{"formula": "dissociation of adsorbed HCOOH into adsorbed CHOH and O on the Rh(111) surface precovered with 1.9 MeCp ligands per nm²", "case": "lateral cell area: 1.57 nm²", "xc": "rev-vdW-DF2", "remark": "not checked against measurements", "ΔrE for separately adsorbed species [eV]": 0.09}
{"formula": "the aqueous cleavage of the Ga-O bond of Ga(OH)F(H2O)-OGa(OH)2(H2O) (a cluster model of Ga2O3) by H3PO4", "case": "3 further explicit waters, etchant at 1 mol/L, a path on which the metal first binds the new group", "xc": "PBE0-D3(BJ)/SMD//B3LYP-D4", "remark": "this method missed its lab check; the change with temperature is unreliable; the metal has fewer neighbors than in many solids, so may react far more easily than its film; the metal may hold too few waters; ωB97M-V's barriers on metals are below measured ones; forms with a further bridge, which can be much lower, were left out", "log10(k_Eyring/s⁻¹) per bond at 80 °C with 1 mol/L etchant": 5.6, "log10(k_Eyring/s⁻¹) per bond at 160 °C with 1 mol/L etchant": 6.9}
{"formula": "gaseous Bi(NH2)2", "case": "name: diamidobismuth", "xc": "binary-encounter-Bethe (BEB) theory on G0W0 levels//ωB97X-D3(BJ)", "remark": "not checked against measurements", "total electron ionization cross section at 8 eV [Å²]": 0.221, "total electron ionization cross section at 10 eV [Å²]": 0.780, "total electron ionization cross section at 12 eV [Å²]": 1.69, "total electron ionization cross section at 15 eV [Å²]": 3.29, "total electron ionization cross section at 20 eV [Å²]": 5.69, "total electron ionization cross section at 30 eV [Å²]": 8.78}
{"formula": "amorphous oxide of In and Zn in the atomic ratio 1:5", "case": "O atom (of a hydroxyl; neighbours Zn at 1.93 Å (which has 4 O), Zn at 1.97 Å (4 O); H at 0.982 Å; 0.98 Å from the defect) at interstitial H (charge +1; as a hydroxyl; nearest metals Zn at 2.4 Å, Zn at 2.6 Å, Zn at 2.6 Å, Zn at 2.8 Å and Zn at 2.9 Å)", "xc": "HSE06 ΔSCF on r2SCAN geometries", "remark": "a learned potential made the glass; includes a lasting rearrangement of the glass; without the cell's charged background, about 0.2 eV higher per unit of positive charge", "XPS chemical shift ΔEb of the O 1s level relative to its mean in the defect-free film [eV]": 0.79}
{"formula": "Mg3CdTe4", "sg": "P-43m, #215", "case": "interstitial silicon, alloy with ordered site occupancies", "xc": "DD-RSH-CAM", "remark": "a lower state may be missing; a further charge may be stable; this method missed its lab check", "lowest stable charge state [e]": -2}
{"formula": "polar orthorhombic (Pca21) ZrO2 with Mg on 3.12% of the cation sites, compensating vacancies on 1.56% of the O sites and uncompensated vacancies on 3.12% of the O sites", "case": "stress-free, one quasi-random Zr31MgO61 cell, single domain, axis 1 the long one and 3 along the polarization as counted from fluorite", "xc": "DFT-LDA", "remark": "not checked against measurements", "C11 [GPa]": 366, "C22 [GPa]": 375, "C33 [GPa]": 360, "C23 [GPa]": 131, "C13 [GPa]": 128, "C12 [GPa]": 154}
{"formula": "wurtzite gallium(III) nitride", "sg": "P6_3mc, #186", "case": "cobalt-on-gallium substitution, defect charge +2, conc. 1E20 cm-3, w/o free-carrier scattering, directional avg.", "xc": "PBEsol (partly with r2SCAN force constants) + T-matrix and Boltzmann transport", "remark": "the same calculation in r2SCAN missed its lab check on dopants that give free carriers; the change in the bonds probably reaches beyond the atoms calculated; from a small supercell, whose images affect the defect strongly", "phonon thermal conductivity at room temperature with the defect's mass mismatch but unchanged force constants [W m-1 K-1]": 214}
{"formula": "monoclinic ZrO2", "sg": "P21/c", "case": "N on O's site next to interstitial F, charge -1, spin 1/2, on the O site with 3 Zr at a mean 2.09 Å, about C1 symmetry, nucleus: Zr with 7 O at 2.05 to 2.29 Å, 4.4 Å from the atom with the most spin", "xc": "r2SCAN on HSE06 geometries", "remark": "this charge is never the stable one; the isotropic part is numerically unsure by about 3 MHz; the isotropic part lacks core polarization; in a test radical the isotropic part was over 25% off the all-electron value", "isotropic ⁹¹Zr HFCC [MHz]": -5.41}
{"formula": "amorphous oxide of Ga and Zn in the atomic ratio 1:2", "case": "Zn atom (bonded to 4 O; 2.68 Å from the defect) at an O vacancy holding one H (charge -1; as H on metal; the missing O was bonded to 3 Ga; nearest metals Ga at 1.5 Å, Ga at 1.9 Å, Ga at 2.0 Å, Zn at 2.5 Å and Zn at 3.4 Å)", "xc": "HSE06 on r2SCAN geometries", "remark": "such values missed their lab check; a learned potential made the glass; it may ionize in a larger cell; metals trap two of the electrons, and in HSE06 such forms are almost never as stable as charge +1", "electric quadrupole interaction constant C_Q(⁶⁷Zn) [MHz]": 31.5}
{"formula": "HCl attack on a GaCl2(H2O)-OGa(OH)2(H2O) cluster representing Ga2O3 with Ga–O bond rupture in aqueous medium", "case": "pathway with the new ligand coordinating to the metal first, 3 additional explicit waters, preformed etchant complex at 1 mol/L", "xc": "ωB97M-V/C-PCM//B3LYP-D4", "remark": "this method missed its lab check; the change with temperature is unreliable; the metal has fewer neighbors than in many solids, so may react far more easily than its film; the metal may hold too few waters; ωB97M-V's barriers on metals are below measured ones; forms with a further bridge, which can be much lower, were left out", "lg(k/s⁻¹) per bond from Eyring theory at 80 °C and c(preassociated etchant) = 1 mol/L": 7.3}
{"formula": "α-cristobalite SiO2(101) slab bearing 4.9 single silanols (≡Si-OH) per square nanometer of surface", "case": "band of the rock of CH3 bonded to O (6 modes per cell) at the reacting site after the step Hf-O-H* + Ti(OMe)4 → Hf-O-Ti(OMe)3* + MeOH (earlier: HfCl4 binds at O-H and loses Cl as HCl, then H2O replaces the grafted group's Cl with OH, releasing HCl (three times)), A_cell = 1.6 nm²", "xc": "rev-vdW-DF2", "remark": "such values missed their lab check in r2SCAN+rVV10; the product may have lower forms", "intensity-weighted average harmonic wavenumber [1/cm]": 1129}
{"formula": "aqueous-phase conversion of [Bi(SO4)(H2O)6]⁺ to [Bi(SO4)(OH)(H2O)5] with release of H⁺", "case": "ligand, in any protonation state: sulfate", "xc": "ωB97M-V/C-PCM//B3LYP-D4 with no outer waters and a literature proton hydration energy", "remark": "the same calculation in ωB97M-V/SMD missed its lab check", "pKa value at 25 °C": -5.2}